Simulation summary

amorphous silicon nitride with excess silicon and 13 at.% incorporated H (SiN:H, simulated as Si52N56H16), reaction Si-N + H2 → Si-H + H-N of one molecule with one Si-N bond, at one 1.79 Å bond picked as typical, with the attacked Si bonded to 1 H, 2 N and 1 Si, and the leaving N to 3 Si at angles of 108° and 115° to the bond / transition-state theory on r²SCAN+rVV10 (remark: not checked against measurements; the glass is a bond-switching model; other bonds change too; no tunnelling or back reaction) / log10 of the prefactor in s⁻¹ (including the zero-point term, 25 °C): 12.2 / log10 of the rate constant in s⁻¹ (once the molecule is beside the bond, 400 °C): -2.2 / log10 of the rate per bond in s⁻¹ (in equilibrium with the gas at 1 bar, 400 °C): -12.9 / log10 of the prefactor in s⁻¹ (including the zero-point term, 400 °C): 12.1 / log10 of the rate constant in s⁻¹ (once the molecule is beside the bond, 900 °C): 3.8 / log10 of the rate per bond in s⁻¹ (in equilibrium with the gas at 1 bar, 900 °C): -4.7